crystal & space group & system & functional & remark & result \\
\hline
NH$_2$ adsorbate layer on the mixed Ni–Si termination of NiSi(010) (axis convention b < a < c) & - & 1.16 nm² cell & rev-vdW-DF2 & at best metastable in rev-vdW-DF2; lies above a mixture of thinner and denser layers in rev-vdW-DF2 & work function (8.7 per nm²) 2.98 eV; mean Bader charge per adsorbate (8.7 per nm²) -0.68 e \\
pseudomorphic Nb on Au(111) & - & 2 monolayers & r2SCAN+rVV10 & - & work function 4.69 eV; shortest distance from the first layer to substrate Au 2.87 Å; Bader charge per atom of the first layer 0.45 e; magnitude of the top layer's Hirshfeld spin moment per atom 0.00 μB; top layer's d-band centre relative to the Fermi level 0.88 eV \\
Cu & Fm-3m & free-standing 1.07 nm thick (100) film, 6 atomic layers, with 7.8 H atoms/nm² adsorbed in an ordered layer on the top face & PBEsol on rescaled r2SCAN geometries & this method missed its lab check on elements' work functions & work function (mean of the top and bottom faces) 4.65 eV \\
Rh (rhodium metal) & Fm$\bar{3}$m & suspended (111)-oriented film, 1.1 nm in thickness,, 5 atomic layers, with 8 Cl atoms/nm² adsorbed in an ordered layer on the top face & PBEsol on rescaled r2SCAN geometries & this method missed its lab check on elements' work functions & work function (mean of the top and bottom faces) 5.11 eV \\
F overlayer of adatoms on Al-terminated Al$_3$Ta(110) & - & 1.4 nm² cell & rev-vdW-DF2 & - & work function (0.7 per nm²) 4.14 eV; mean Bader charge per adsorbate (0.7 per nm²) -0.98 e; work function (4.3 per nm²) 4.70 eV; mean Bader charge per adsorbate (4.3 per nm²) -0.97 e; work function (6.5 per nm²) 4.97 eV; mean Bader charge per adsorbate (6.5 per nm²) -0.97 e \\
CoSi$_2$ (cobalt disilicide) & Fm$\bar{3}$m & suspended (100)-oriented film, 0.71 nm in thickness,, 5 atomic layers, both faces Si-terminated, with 7.1 Cl atoms/nm² adsorbed in an ordered layer on the top face & PBEsol on rescaled r2SCAN geometries & this method missed its lab check on elements' work functions & work function (mean of the top and bottom faces) 5.09 eV \\
pseudomorphic Ru on Mo(110) & - & 2 monolayers & r2SCAN+rVV10 & - & work function 4.89 eV; shortest distance from the first layer to substrate Mo 2.66 Å; Bader charge per atom of the first layer -0.17 e; magnitude of the top layer's Hirshfeld spin moment per atom 0.69 μB; top layer's d-band centre relative to the Fermi level -1.40 eV \\
F overlayer of adatoms on Si-terminated Mo$_5$Si$_3$(110) & - & 1.01 nm² cell & rev-vdW-DF2 & - & work function (8.0 per nm²) 6.47 eV; mean Bader charge per adsorbate (8.0 per nm²) -0.79 e; work function (9.9 per nm²) 6.77 eV; mean Bader charge per adsorbate (9.9 per nm²) -0.77 e; work function (11.9 per nm²) 6.85 eV; mean Bader charge per adsorbate (11.9 per nm²) -0.78 e \\
SiCl(ads) on Pt(111) & - & 1.29 nm² cell & rev-vdW-DF2 & the surface itself rearranges & work function (4.7 per nm²) 5.66 eV; mean Bader charge per adsorbate (4.7 per nm²) 1.21 e; work function (7.8 per nm²) 5.20 eV; mean Bader charge per adsorbate (7.8 per nm²) 1.24 e \\
PtSi (platinum silicide) & Pnma & suspended (010)-oriented film, 0.54 nm in thickness,, 3 atomic layers & DFT (r2SCAN) & this method missed its lab check on elements' work functions & work function 4.91 eV \\
initially bare RuAl(110), after adsorbing 16.0 F per nm² & - & 1.00 nm² cell & r2SCAN+rVV10 & a rebuilt layer, which a real surface needn't reach; r2SCAN+rVV10's magnetism here may be an artefact; this method missed its lab check on level shifts & work function 5.98 eV; change in work function from the unmodified surface 1.14 eV \\
Al (aluminum) & Fm$\bar{3}$m & isolated [110] wire in vacuum, 1 nm in diameter,, 14 atoms per repeat & PBEsol on rescaled r2SCAN geometries & this method missed its lab check on elements' work functions & work function 4.04 eV \\
pseudomorphic Cu film on Fe(100) & - & 3 monolayers & r2SCAN+rVV10 & - & work function 4.49 eV; shortest distance from the first layer to substrate Fe 2.49 Å; Bader charge per atom of the first layer -0.18 e; magnitude of the top layer's Hirshfeld spin moment per atom 0.05 μB; top layer's d-band centre relative to the Fermi level -2.26 eV \\
pseudomorphic Co film on Ta(110) & - & 2 monolayers & r2SCAN+rVV10 & - & work function 4.21 eV; shortest distance from the first layer to substrate Ta 2.56 Å; Bader charge per atom of the first layer -0.36 e; magnitude of the top layer's Hirshfeld spin moment per atom 2.11 μB; top layer's d-band centre relative to the Fermi level -1.78 eV \\
1H-TaS$_2$ monolayer, free-standing, with one top-side S point vacancy and one Ru atom & - & where it lands from above, in a periodic sheet of 47 atoms & rev-vdW-DF2 & - & work function (on the atom's side) 5.88 eV \\
TaAs (tantalum arsenide) & I4$_1$md & suspended (100)-oriented film, 1.21 nm in thickness,, 7 atomic layers & RPBE on rescaled r2SCAN geometries & this method missed its lab check on elements' work functions & work function 4.55 eV \\
initially bare Ir(111), after adsorbing 7.9 N per nm² & - & 0.76 nm² cell & rev-vdW-DF2//r2SCAN+rVV10 & r2SCAN+rVV10 missed its lab check on level shifts & work function 6.30 eV; change in work function from the unmodified surface 0.54 eV \\
layer of N adatoms on the Si-terminated TiSi(210) surface (b < c < a setting) & - & 0.97 nm² cell & rev-vdW-DF2 & the surface itself rearranges; lies above a mixture of thinner and denser layers in rev-vdW-DF2; may be far too high, as forms that rebuild the surface were set aside & work function (12.3 per nm²) 5.18 eV; mean Bader charge per adsorbate (12.3 per nm²) -1.79 e \\
an adlayer of atomic Zn on Ru(0001) & - & 1.02 nm² cell & rev-vdW-DF2 & lies above a mixture of thinner and denser layers in rev-vdW-DF2 & work function (9.8 per nm²) 4.46 eV; mean Bader charge per adsorbate (9.8 per nm²) 0.11 e; work function (11.8 per nm²) 4.62 eV; mean Bader charge per adsorbate (11.8 per nm²) 0.09 e; work function (13.8 per nm²) 4.68 eV; mean Bader charge per adsorbate (13.8 per nm²) 0.09 e \\
AlF(ads) on Mo(321) & - & 1.11 nm² cell & rev-vdW-DF2 & lies above a mixture of thinner and denser layers in rev-vdW-DF2 & work function (3.6 per nm²) 4.75 eV; mean Bader charge per adsorbate (3.6 per nm²) 0.25 e; work function (7.2 per nm²) 5.73 eV; mean Bader charge per adsorbate (7.2 per nm²) 0.33 e; work function (9.0 per nm²) 5.23 eV; mean Bader charge per adsorbate (9.0 per nm²) 0.30 e \\
CuAl2 & I4/mcm & free-standing 0.57 nm thick (110) film, 5 atomic layers, both faces Al-terminated and cut 1.35 Å above the next Al layer, with 4.9 H atoms/nm² adsorbed in an ordered layer on the top face & DFT (r2SCAN) & this method missed its lab check on elements' work functions & work function (mean of the top and bottom faces) 4.48 eV \\
C$_2$H$_5$-covered Al/Co-terminated CoAl(110) & - & 0.91 nm² cell & rev-vdW-DF2 & - & work function (1.1 per nm²) 4.50 eV; mean Bader charge per adsorbate (1.1 per nm²) -0.59 e; work function (2.2 per nm²) 4.11 eV; mean Bader charge per adsorbate (2.2 per nm²) -0.61 e; work function (3.3 per nm²) 3.85 eV; mean Bader charge per adsorbate (3.3 per nm²) -0.58 e \\
BH(ads) on Ni(111) & - & 0.85 nm² cell & rev-vdW-DF2 & the surface itself rearranges; at best metastable in rev-vdW-DF2 & work function (23.6 per nm²) 4.19 eV; mean Bader charge per adsorbate (23.6 per nm²) 0.01 e \\
pseudomorphic V film on fcc Co(100) & - & 2 monolayers & r2SCAN+rVV10 & - & work function 5.17 eV; shortest distance from the first layer to substrate Co 2.63 Å; Bader charge per atom of the first layer 0.42 e; magnitude of the top layer's Hirshfeld spin moment per atom 0.20 μB; top layer's d-band centre relative to the Fermi level 0.74 eV \\
an adlayer of PF3 on Si-terminated tetragonal MoSi2(112) & - & 1.24 nm² cell & rev-vdW-DF2 & - & work function (3.2 per nm²) 4.50 eV; mean Bader charge per adsorbate (3.2 per nm²) -0.23 e; work function (4.0 per nm²) 4.44 eV; mean Bader charge per adsorbate (4.0 per nm²) -0.21 e \\
pseudomorphic Cu film on Mo(100) & - & 2 monolayers & r2SCAN+rVV10 & the slab's magnetism may be an artefact & work function 3.78 eV; shortest distance from the first layer to substrate Mo 2.67 Å; Bader charge per atom of the first layer -0.24 e; magnitude of the top layer's Hirshfeld spin moment per atom 0.00 μB; top layer's d-band centre relative to the Fermi level -2.41 eV \\
IrAl & Pm$\bar{3}$m & suspended (110)-oriented film, 1.91 nm in thickness,, 9 atomic layers & PBEsol on rescaled r2SCAN geometries & this method missed its lab check on elements' work functions & work function 5.13 eV \\
Au (gold) & Fm$\bar{3}$m & isolated [111] wire in vacuum, 0.56 nm in diameter,, 10 atoms per repeat & DFT (r2SCAN) & this method missed its lab check on elements' work functions; partly reconstructed from the ideal cut & work function 5.17 eV \\
layer of CH adsorbates on the mixed Sc–Si termination of ScSi(010) (axis convention c < a < b) & - & 1.16 nm² cell & rev-vdW-DF2 & the program warned about an electronic state & work function (0.9 per nm²) 3.07 eV; mean Bader charge per adsorbate (0.9 per nm²) -1.71 e; work function (3.4 per nm²) 3.48 eV; mean Bader charge per adsorbate (3.4 per nm²) -1.62 e; work function (5.2 per nm²) 3.54 eV; mean Bader charge per adsorbate (5.2 per nm²) -1.71 e \\
coherently strained Cu film on bare TaC(100) & - & 2 monolayers & r2SCAN+rVV10 & - & work function 4.30 eV; shortest distance from the first layer to substrate C 1.95 Å; Bader charge per atom of the first layer 0.01 e; magnitude of the top layer's Hirshfeld spin moment per atom 0.00 μB; top layer's d-band centre relative to the Fermi level -2.28 eV \\
Nb (niobium) & Im$\bar{3}$m & suspended (111)-oriented film, 0.67 nm in thickness,, 7 atomic layers & PBEsol on rescaled r2SCAN geometries & this method missed its lab check on elements' work functions & work function 3.67 eV \\
CH$_3$O/RuSi(110), CsCl-type, Ru/Si-terminated surface & - & 0.97 nm² cell & rev-vdW-DF2 & the surface itself rearranges; at best metastable in rev-vdW-DF2; may be far too high, as forms that rebuild the surface were set aside & work function (10.3 per nm²) 3.12 eV; mean Bader charge per adsorbate (10.3 per nm²) -0.79 e; work function (11.3 per nm²) 2.72 eV; mean Bader charge per adsorbate (11.3 per nm²) -0.79 e; work function (12.3 per nm²) 2.93 eV; mean Bader charge per adsorbate (12.3 per nm²) -0.76 e \\